formula; space group; theory; computed smallest direct gap [eV]
ScLiSSe; R3m, rhombohedral; DD-r2SCANH; 3.499